Ca2YAsSe2 in Immm, bands: hse06, direction: fastest, kelvin: 300, field: 100, length: 50, height: 1.1; ensemble Monte Carlo (on r2SCAN's valleys corrected by HSE06, with an input set by hand) (remark: with an input chosen by hand); maximum drift velocity of electrons 1.12 10⁷ cm/s; field at which electrons reach 90% of their maximum velocity 91 kV/cm; drift velocity of electrons at 100 kV/cm 1.06 10⁷ cm/s; mean energy of electrons at 100 kV/cm 0.154 eV; mean velocity of electrons over their first 50 nm at 100 kV/cm 1.02 10⁷ cm/s; electron mobility along the field by Monte Carlo 140 cm²/(V s)
LiZn2AlS4 in I-4, bands: hse06, direction: fastest, kelvin: 300, field: 100, length: 50; ensemble Monte Carlo (on r2SCAN's valleys corrected by HSE06); maximum drift velocity of electrons 1.64 10⁷ cm/s; field at which electrons reach 90% of their maximum velocity 89 kV/cm; field at the electrons' peak velocity 120 kV/cm; fall of the electrons' velocity between the field of its maximum and twice that field 24 %; drift velocity of electrons at 100 kV/cm 1.57 10⁷ cm/s; mean energy of electrons at 100 kV/cm 0.142 eV
InAlP2 in P-4m2, bands: hse06, direction: fastest, kelvin: 300, field: 100, length: 50; ensemble Monte Carlo (on r2SCAN's valleys corrected by HSE06); maximum drift velocity of electrons 1.30 10⁷ cm/s; field at which electrons reach 90% of their maximum velocity 61 kV/cm; fall of the electrons' velocity between the field of its maximum and twice that field 16 %; drift velocity of electrons at 100 kV/cm 1.30 10⁷ cm/s; mean energy of electrons at 100 kV/cm 0.178 eV; mean velocity of electrons over their first 50 nm at 100 kV/cm 1.39 10⁷ cm/s
MgZnS2 in P3m1, bands: hse06, direction: fastest, kelvin: 300, field: 100, length: 50; ensemble Monte Carlo (on r2SCAN's valleys corrected by HSE06); maximum drift velocity of electrons 1.92 10⁷ cm/s; field at which electrons reach 90% of their maximum velocity 85 kV/cm; field at the electrons' peak velocity 110 kV/cm; fall of the electrons' velocity between the field of its maximum and twice that field 29 %; drift velocity of electrons at 100 kV/cm 1.88 10⁷ cm/s; mean energy of electrons at 100 kV/cm 0.234 eV